BEEF-vdW on rescaled rev-vdW-DF2 geometries predicts that F absorbed interstitially just under the Si-terminated ZrSi2(021) surface (axes c < a < b, the most weakly bound atom of an adsorbed layer of 9.8 F atoms/nm² (6 per cell), with the others left on the surface, most stable site 2.58 to 5.16 Å deep) (remark: the same calculation in rev-vdW-DF2 missed its lab check on pure metals) has an E − E(F on surface) of 2.95 eV.
r²SCAN+rVV10//rev-vdW-DF2 gives the surface reaction CH3C(CH)N* → CH2C(CH)N* + H* over θ-CuAl2(101) (Al/Cu termination) (remark: the same calculation in rev-vdW-DF2 missed its lab check; the surface itself rearranges) an energy barrier for the surface reaction from the adsorbed initial state of 1.33 eV.
LAK on r²SCAN geometries predicts that an In atom (bonded to 5 O at 2.04 to 2.29 Å) in amorphous In-Ga-Zn-O (In:Ga:Zn = 5:1:3) (defect-free quenched configuration #5) (remark: such values missed their lab check, which had only other elements; a learned potential made the glass) has a nuclear quadrupole interaction constant C_Q(¹¹⁵In) of -252 MHz.
DFT-PBEsol gives wz-ZnO:Na,Al with 25% Na and 25% Al as percentages of all cation sites (unstressed, disorder represented by a single Zn24Na12Al12O48 quasirandom cell) (remark: the same calculation in HSE06 missed its lab check) a calculated bandgap energy (counting any defect levels) of 0.63 eV.
r²SCAN+rVV10 predicts that the reaction C3H8(g) → CH(CH3)2* + H* (dissociative adsorption) at the two atoms of one dimer (bare Si and bare Si) on otherwise H-covered 3C-SiC(001)-2×1 (1.52 nm² cell) (remark: not checked against measurements) has an E_ads before reaction (negative = bound) of -0.37 eV and an energy of the product relative to the separated reactants of -2.69 eV.
PBEsol with a finer k-mesh on r²SCAN+rVV10 geometries predicts that an orthorhombic (Pca2_1) HfO2(001) ferroelectric capacitor with W(110) electrodes at zero bias (8 cation planes thick, bcc W strained to fit the film, abrupt single-domain model, polarization counted from cubic fluorite, with 1/2 N added for each outermost cation at its top interface, at the bottom electrode) (remark: the same calculation in r2SCAN+rVV10 missed its lab check; includes any change in the interface's bonding) has an electron barrier change ΔΦ_n upon polarization switching (away from the electrode minus toward it) of -0.52 eV.
PBEsol ΔSCF on HSE06 geometries gives a Si atom (bonded to 1 H at 1.68 Å, 3 Si at 2.33 to 2.34 Å and 1 Ge at 2.57 Å; bonded to the added H; 7.8 Å into the Si0.75Ge0.25 from the other interface) at interstitial H (charge -1; 7.8 Å into the Si0.75Ge0.25 from the interface) in a stack of heteroepitaxial Si0.75Ge0.25 on Si(001) constrained to the substrate's in-plane lattice constant (remark: atoms' shifts narrowly missed their lab check; one small model of the interface; the frozen core made Si's shifts 12% too large in test molecules) an E_B(Si 2p, with defect) − E_B(Si 2p, same atom without defect) of -0.38 eV, a Si 2p initial-state shift referenced to the same atom without the defect of -0.41 eV and a final-state contribution to the Si 2p core-level shift relative to the same atom without the defect of 0.03 eV.
r²SCAN-D4/SMD//B3LYP-D4 predicts that Si–N bond cleavage by aqueous H2F3⁻ in the silicon nitride cluster model Si(NH2)2(OH)-N(SiH3)2 (extra explicit waters: 3, etchant: 1 M, mechanism: associative, path: alternative to the lowest found) (remark: this method missed its lab check; the vibrations don't confirm a saddle; ωB97M-V's Si-N barriers are far below those from measured etch rates) has a maximum Gibbs energy rise from the reactants or any minimum to a later transition state at 25 °C of 74.7 kJ mol⁻¹.
PBE0-D3(BJ) on r²SCAN+rVV10 geometries predicts that the reaction Si-O + HBr → Si-Br + H-O of one molecule with one Si-O bond in amorphous Hf2Si2O5N2 (at one 1.67 Å bond picked as typical, with the attacked Si bonded to 2 O and 2 N, and the leaving O to 2 Si at an angle of 129° to the bond) (remark: barely checked against measurements; a learned potential made the glass; other bonds change too; probably about 0.2 eV too low, to judge by coupled cluster on molecules; the search is unsure in glasses with a metal; the highest of 2 saddles; includes the molecule's move from another atom, where it may react more easily) has an activation barrier ΔE‡ referenced to the molecule's most stable precursor state at the bond of 0.11 eV.
RPBE on r²SCAN geometries gives an Pt atom dissolved interstitially in amorphous W4N (relaxed from the largest voids, site-averaged) (remark: not checked against measurements; a learned potential made the glass; the glass settled further at some sites) an incorporation energy with respect to bulk Pt of -0.65 eV.
PBE0-D3(BJ)//ωB97X-D3(BJ) predicts that the gas-phase ion-pair formation e⁻ + NbF5(NHMe2) → NbF4(NHMe2)⁺ + F⁻ + e⁻ (remark: not checked against measurements) has a 0 K thermochemical limit for the reaction of 8.98 eV.
DFT (r2SCAN) gives interstitially incorporated H in amorphous In–Ga–Sn–Zn–O (atomic ratio In:Ga:Sn:Zn = 2:1:1:2) (q = +1, hydroxyl site: O coordinated by Ga (1.82 Å), Ga (2.20 Å), next O 1.79 Å away from H) (remark: a learned potential made the glass; this method's wavenumbers just missed their lab check) an O-H stretching vibration wavenumber without anharmonic correction of 3284 cm^-1, an O–H bond length of 0.987 Å and a net Bader charge of H of 0.63 e.
DFT (r2SCAN) predicts that an O atom (bonded to 3 Ga; 3.65 Å from the defect) at interstitial H (charge +1; as a hydroxyl; nearest metals Zn at 2.3 Å, Ga at 2.3 Å, Zn at 2.4 Å, Ga at 2.6 Å and Ga at 2.6 Å) in amorphous ternary oxide containing gallium and zinc in a mole ratio of 1 to 1 (remark: not checked against measurements; a learned potential made the glass; without the cell's charged background, about 0.2 eV higher per unit of positive charge; with the core hole its sign may differ) has a ΔE_B(O 1s, initial state) with respect to the pristine-film O average of 0.51 eV and an initial-state O 1s core-level binding energy shift relative to the same atom in the defect-free structure of 0.11 eV.
B3LYP-D4/C-PCM with no outer waters gives [Pt(C2H3O2)(OH)3(H2O)2] in water (octahedral, singlet, ligand bound by 1 carboxyl O; ligand, in any protonation state: acetate) a d(Pt–O_carboxyl) of 2.065 Å, a shortest Pt–O(hydroxo) bond distance of 1.958 Å, a longest Pt–OH bond length of 1.975 Å, a minimum Pt–O(H2O) bond distance of 2.091 Å and a maximum Pt–O distance to coordinated water of 2.108 Å.
transition-state theory with Eckart tunneling on PBE0-D3(BJ)//ωB97X-D3(BJ) gives the gas-phase proton-transfer reaction SiCl3F + HF → SiCl2F2 + HCl (remark: the same calculation in ωB97M-V missed its lab check on rates) a log10(k_∞/cm³ molecule⁻¹ s⁻¹) at 100 °C of -28.8, a log10(k_∞/cm³ molecule⁻¹ s⁻¹) at 200 °C of -25.5, a log10(k_∞/cm³ molecule⁻¹ s⁻¹) at 300 °C of -23.3 and a log10(k_∞/cm³ molecule⁻¹ s⁻¹) at 400 °C of -21.7.
LAK on r²SCAN geometries predicts that an O atom (bonded to 4 In at 2.18 to 2.28 Å) (the lower in coupling of 2 such) in amorphous ternary oxide containing indium and zinc in a mole ratio of 5 to 1 (defect-free quenched configuration #6) (remark: such values missed their lab check; a learned potential made the glass) has a ¹⁷O quadrupole coupling constant (C_Q) of -2.74 MHz.